According to r2SCAN+rVV10, Tm₂O₂S (0001) on top of Ar (111) has a work of separation of 0.173 J/m², a shortest distance across of 3.75 Å and an interface dipole of 0.169 eV.